5-atom niobium cluster on the bare (0001) face of β-Si$_3$N$_4$, most stable configuration found, no reaction with the surface
functional: r2SCAN+rVV10
remark: this method missed its lab check; includes a change of depth between the clusters; the surface is metastable, as it has a lower form; the flat form isn't level
ΔE of fission into supported clusters of size 3 and 2: -0.02 eV